Calculated properties

Compound; Space group; System; measured; Functional; Remark; Result
Cs2N3I; P4/mbm; on the lattice of Cs2N3Br; -; PBEsol+D3(BJ); -; electron effective mass 0.65 m0
hexagonal Zr₄HfSiN₂; #187; (0001) biaxial strain, ε = +1.2%; -; DFT-PBEsol; -; "average DOS within approximately ±0.2 eV of the Fermi level 0.598 states/eV per atom; energy relative to the unstrained structure 4.241 meV/atom; average in-plane stress (tensile positive) 3.430 GPa"
monoclinic FeCo₄Pt₈; #12; at 8 GPa; -; HISS; -; calculated electronic band gap 0.00 eV
orthorhombic Ag₂CdSnS₂Se₂; #39; -; -; DFT-r2SCAN; -; energy relative to the ordered Fmm2 structure 85.89 meV/atom
tetragonal KAu₂PO₄; #121; -; -; DFT (LDA); -; average DOS within approximately ±0.2 eV of the Fermi level 0.108 states/eV per atom
rhombohedral Ti₅Ga₂N₃; #166; at 6 GPa; -; WC; -; average DOS within approximately ±0.2 eV of the Fermi level 0.501 states/eV per atom
cubic HfAuAg₄; #216; same cell size and shape as HfAuCu₄; -; DFT-HSE06; -; average DOS within approximately ±0.2 eV of the Fermi level 0.452 states/eV per atom
triclinic V₃Mn₂ReCo₃Pt₃; #2; -; -; DFT-PBEsol; doubtful; "average DOS within approximately ±0.4 eV of the Fermi level 0.831 states/eV per atom; electron spin polarization in an energy window around EF -2.02 %; maximum site-projected spin moment 2.174 Bohr magnetons"
BaMoW2Se3; P21/m; -; -; OFR2; doubtful: it includes the strain energy of another functional's geometry; E_form -0.76 eV per atom
Ba4NiAsO8; Cmmm; -; -; DFT-HSE06; -; calculated electronic band gap 1.46 eV
rhombohedral Sr₂IrPt; #160; same cell size and shape as Sr₂IrNi; -; optB86b-vdW; -; "average DOS within approximately ±0.2 eV of the Fermi level 1.032 states/eV per atom; mean carrier speed at the Fermi energy 3.232 10⁵ m/s"
V4CdO10; Amm2; -; -; HSE12; -; magnetic moment per atom 0.13 Bohr magnetons per atom
tetragonal Ga₇N₅P₂; #119; [001] axis strained uniaxially by -2%; -; DFT-PBEsol; -; volume per atom 13.4 Å3/atom
triclinic C₂₆H₁₂Se₈; #2; -; -; r²SCAN+D3(BJ); doubtful; directional harmonic mean hole mass ⟨1/mh*⟩⁻¹ 2.818 m0
La2NSF; C2/m; -; -; DFT-r2SCAN; -; mean distance between the sulfur site and the 5 closest atoms 3.031 Å
Sr2Mn3Bi2O2; I4/mmm; no spin; -; DFT-PBEsol; doubtful; energy relative to the FM-initialized state 564.2 meV per Mn atom
TiCoIrAl; P4222; -; -; DFT-PBEsol; -; volume per atom 13.2 Å3/atom
orthorhombic Ti₃NbMn₄; #47; -; -; RPA@r²SCAN; doubtful: it includes the strain energy of another functional's geometry; E_form -0.21 eV per atom
monoclinic ordered WS₁.₅Se₀.₅; #8; (100) biaxial strain, ε = +1.2%; -; HSE06@PBE; -; calculated direct gap Eg,dir 2.038 eV
monoclinic Ti₄Ni₄GeSi₃; #6; ε = +1% along [100], all other strain components zero; -; DFT-PBEsol; -; "average nearest-neighbor distance 2.392 Å; shortest bond length from Ti to its first coordination sphere 2.571 Å; longest Ti bond length in the first coordination shell 3.269 Å"
Y3GaO6; R3; -; -; DFT-r2SCAN; -; electron effective mass 0.47 m0
monoclinic HfSn₂S₆; #12; -; -; DFT-PBEsol; doubtful: it includes the strain energy of another functional's geometry; E_form -0.79 eV per atom
NiP2; Pa-3; on the lattice of PtP2; unstrained NiP2 (C2/c): optical gap = 0.73 eV (300 K, direct); DFT-PBEsol; -; calculated electronic band gap 0.00 eV
trigonal LaMg₂Si₂; #164; -; -; optB88-vdW; -; volume per atom 24.6 Å3/atom